Simulation summary

[r2SCAN+rVV10] Hf5Pt2Cu3In3Sn2 (P63mc): net magnetic moment = 0.00 μB per atom
[r2SCAN+U] ScRhV2O8 (C2/m): net magnetic moment = 0.00 μB per atom
[r2SCAN meta-GGA] HfVS3 (C2/m): net magnetic moment = 0.00 μB per atom
[r2SCAN+rVV10] ZnPt11Sn12Te12 (P1): net magnetic moment = 0.00 μB per atom
[DFT-LDA] alpha-yttrium trialuminide: net magnetic moment = 0.00 μB per atom
[r2SCAN meta-GGA] Pt6SnTe (I4mm): net magnetic moment = 0.00 μB per atom
[r2SCANh] V7SiO20 (P-1): net magnetic moment = 0.00 μB per atom
[r2SCAN meta-GGA] Tl2TiO5 (Pnma): net magnetic moment = 0.00 μB per atom
[r2SCAN+rVV10] Cs2HfTe3 (Cmcm): net magnetic moment = 0.00 μB per atom
[r2SCAN meta-GGA] Ti9V9Zn17Ga37 (Immm): net magnetic moment = 0.00 μB per atom
[GGA-PBEsol] KCuZrSe3 (Cmcm): net magnetic moment = 0.00 μB per atom
[r2SCAN meta-GGA] SnGe4Si5 (I-4): net magnetic moment = 0.00 μB per atom